DFT results

Q: What does r2SCAN give for CaLaSe2 (P4/mmm) (spin-orbit: if heavy)?
A: The electrical resistivity due to phonon scattering at 300 K in the direction of highest conductivity (r²SCAN plus any spin-orbit coupling correction) is 18.81 micro-ohm cm, the maximum-to-minimum directional resistivity ratio from r2SCAN with any spin-orbit coupling correction is 1.02, the phonon contribution to the resistivity at 77 K from Ziman's formula with the r2SCAN functional and any spin-orbit coupling (SOC) correction is 3.26 micro-ohm cm, the phonon-limited TCR at 300 K (r2SCAN, including any SOC correction) is 0.354 % per K, the electron Drude lifetime τ_D at T = 300 K from r2SCAN, with spin–orbit correction if any is 14.8 fs and the ħω_p (r2SCAN, incl. any SOC correction) is 4.18 eV.

Task: estimate the r2SCAN result for BeGeRu (I4mm) (temperature: 300).
Answer: 4-phonon to total scattering rate ratio for heat-carrying modes (phonon BTE, r2SCAN, 300 K) 8.0 %, MFP below which phonons contribute 50% of κ_lat at 300 K (r²SCAN, BTE) 57.5 nm and r2SCAN isotope effect P = (κ_pure − κ_nat)/κ_nat on the lattice thermal conductivity at 300 K 16.2 %

Q: What does r2SCAN give for NbW2 (I4/mmm)?
A: The formation enthalpy is -0.06 eV/atom.

Task: estimate the r2SCAN+rVV10 result for Ba2InKTe3 (R3m).
Answer: bulk modulus 18 GPa

Task: estimate the Boltzmann equation in the hybrid HSE06 result for Cs4FeO6Ru (P2/c).
Answer: proportion of lattice thermal conductivity due to interband phonon tunnelling at 300 K (Boltzmann transport, HSE06) 48.57 % and avg. phonon linewidth/frequency (300 K, BTE, HSE06) 7.80 %

Task: estimate the r2SCAN+rVV10 result for K2P2Sn (Ibam).
Answer: magnetization M 0.00 μB/atom

Q: What does r2SCAN give for CoGaSn (F-43m)?
A: The magnetization M is 0.00 μB/atom.

Q: What does r2SCAN give for ZnGaRhO4 (Imma)?
A: The modulus of elasticity in shear is 76 GPa and the E-modulus is 202 GPa.